{"formula": "Ta₂Te in bilayer form", "xc": "r²SCAN+rVV10", "interlayer normal stiffness [GPa/nm]": 64.7, "tangential stiffness [GPa/nm]": 10.3, "interlayer distance between facing atomic planes [angstrom]": 3.25}
{"formula": "RhTe₂ in bilayer form", "xc": "r²SCAN+rVV10", "interlayer normal stiffness [GPa/nm]": 124, "tangential stiffness [GPa/nm]": 40.6, "interlayer distance between facing atomic planes [angstrom]": 2.70}
{"formula": "SbAsO₃ in bilayer form", "xc": "r²SCAN+rVV10", "remark": "this method failed a lab check: normal stiffness", "interlayer normal stiffness [GPa/nm]": 73.6}
{"formula": "HgPSe₃ in bilayer form", "xc": "r²SCAN+rVV10", "interlayer normal stiffness [GPa/nm]": 47.7, "tangential stiffness [GPa/nm]": 10.5, "interlayer distance between facing atomic planes [angstrom]": 2.52}